{"compound": "a-SiO2 (4.1 OH/nm²)", "system": "reaction O-H* + Ru(acac)3 → O-Ru(acac)2* + Hacac (Ru(acac)3 = tris(acetylacetonato)ruthenium) at a full inhibitor layer of bis(dimethylamino)dimethylsilane (bound by SiMe2(NMe2)2 + H* → SiC4H12N* + C2H7N; 2.1 per nm²), A = 1.45 nm² per cell", "method": "r²SCAN+rVV10", "remark": "not checked against measurements; crowded by its periodic images; one patch of a glass that a learned potential made; the slab has a lower form", "reaction barrier from the adsorbed state [eV]": 3.14}
{"compound": "Si0.5Ge0.5(100)-(2×1), with one H on each dimer atom", "system": "etch step (*Ge)SiF3 + HF(g) → *GeH + SiF4(g) (HF breaking the last Si-Ge back bond; once the site has reacted with 2 HF), at a site where one Si atom starts bonded to F at 1.58, F at 1.59, F at 1.59, Ge at 2.37 Å, 1.22 nm² cell", "method": "RPBE//r²SCAN+rVV10", "remark": "r2SCAN+rVV10 missed its lab check on barriers; one random arrangement of the alloy", "energy barrier from the adsorbed state [eV]": 1.54, "transition state energy with respect to the separated reactants [eV]": 1.53, "reverse barrier from the adsorbed products [eV]": 2.89}
{"compound": "clean Mo(110)", "system": "reaction Ru(chd)(CO)3 → Ru(CO)3* + chd* (Ru(chd)(CO)3 = tricarbonyl(1,3-cyclohexadiene)ruthenium), A = 1.12 nm² per cell", "method": "RPBE//r²SCAN+rVV10", "remark": "r2SCAN+rVV10 missed its lab check on barriers; from a constrained structure, not a true saddle", "reaction barrier from the adsorbed state [eV]": 1.37, "ETS relative to the separated reactants [eV]": -1.07}
{"compound": "β-Si3N4(0001) with 6.0 OH and 6.0 NH per nm²", "system": "reaction N-H* + Mo(NMe2)4 → N-Mo(NMe2)3* + HNMe2 (Mo(NMe2)4 = tetrakis(dimethylamido)molybdenum), 1.50 nm² cell", "method": "r²SCAN+rVV10", "remark": "this method missed its lab check on barriers; a higher saddle may lie on the way; an unconfirmed saddle; its electronic state is in doubt; the slab has a lower form", "reaction barrier from the adsorbed state [eV]": 1.24, "ETS relative to the separated reactants [eV]": 0.34}
{"compound": "amorphous HfO2 (6.7 F nm⁻²)", "system": "ligand transfer F* + Hhfac → hfac* + HF, which hands hfac to a top Hf atom (originally bonded to 5 F and 1 O), surface area of 1.19 nm² per cell", "method": "RPBE//r²SCAN+rVV10", "remark": "r2SCAN+rVV10 missed its lab check on barriers; a higher saddle may lie on the way; a lower path may exist; one patch of a glass that a learned potential made; the barrier may be largely the molecule's release from another site; the surface is metastable, as it has a lower form", "energy barrier from the adsorbed state [eV]": 0.48, "transition state energy with respect to the separated reactants [eV]": 0.83, "reverse barrier from the adsorbed products [eV]": 0.04, "effective barrier including desorption, defined as the largest rise from any state to a later state [eV]": 0.83}
{"compound": "Re(0001) with 1.0×10¹⁴ F/cm² on its terrace", "system": "etch step *ReF2 + *F → ReF3(g) (the Re is an adatom, and takes F from the terrace), surface area of 1.05 nm² per cell", "method": "RPBE//r²SCAN+rVV10", "remark": "not checked against measurements", "reaction barrier [eV]": 0.41, "reverse barrier from the adsorbed products [eV]": 0.46}
{"compound": "clean strained-Si (001) surface (2×1, +3.0% in-plane strain)", "system": "reaction SiH3CH3(g) → SiH2CH3* + H* (dissociative adsorption) at the two atoms of one dimer (bare Si and bare Si), A = 2.51 nm² per surface cell", "method": "HSE06-D3(BJ)//r²SCAN+rVV10", "remark": "r2SCAN+rVV10 missed its lab check on barriers", "energy barrier measured from the adsorbed state [eV]": 0.27, "ETS relative to separated reactants [eV]": -0.45, "reverse activation barrier Ea(rev) [eV]": 2.00, "overall reaction barrier, maximum energy rise from any state to a subsequent state [eV]": 0.27}
{"compound": "clean Cu(111)", "system": "reaction FC6H4NH2 → C6H5FN* + H* (by N-H scission), A = 0.88 nm² per cell", "method": "r²SCAN+rVV10", "remark": "this method missed its lab check on barriers", "reaction barrier from the adsorbed state [eV]": 1.48, "ETS relative to the separated reactants [eV]": 0.30}
{"compound": "clean TiN(100) surface", "system": "reaction TiCl4 → TiCl3* + Cl*, A = 1.16 nm² per cell", "method": "r²SCAN+rVV10", "remark": "this method missed its lab check on barriers; a structure isn't fully relaxed; the path was followed in a higher electronic state", "reaction barrier from the adsorbed state [eV]": 1.26, "ETS relative to the separated reactants [eV]": -3.12}
{"compound": "hydroxyl-terminated α-Al2O3(0001) with 15.3 bridging OH groups per nm²", "system": "etch step *Al + *OH + HF(g) + NH3(g) → *Al-F + H2O(g) + NH3(g) (HF turning OH into H2O, with NH3 as the proton's relay), surface area of 1.37 nm² per cell", "method": "RPBE//r²SCAN+rVV10", "remark": "not checked against measurements; a lower path may exist; a surface atom is also pulled from its site", "energy barrier from the adsorbed state [eV]": 1.88, "transition state energy with respect to the separated reactants [eV]": 1.24, "reverse barrier from an intermediate [eV]": 0.64}
{"compound": "bare W(110)", "system": "reaction SiMe3(NHSiMe3) → hmds* + H* (by N-H scission; SiMe3(NHSiMe3) = hexamethyldisilazane), 1.13 nm² cell", "method": "optB88-vdW//r²SCAN+rVV10", "remark": "r2SCAN+rVV10 missed its lab check on barriers", "reaction barrier from the adsorbed state [eV]": 0.73, "ETS relative to the separated reactants [eV]": -0.03}
{"compound": "amorphous WO3 with 4.1 OH/nm² (model of the native oxide on W)", "system": "reaction BuSH → SBu* + H* (by S-H scission; BuSH = butanethiol), A = 1.46 nm² per cell", "method": "HSE06-D3(BJ)//r²SCAN+rVV10", "remark": "r2SCAN+rVV10 missed its lab check on barriers; one patch of a glass that a learned potential made", "reaction barrier from the adsorbed state [eV]": 1.31, "ETS relative to the separated reactants [eV]": 0.30}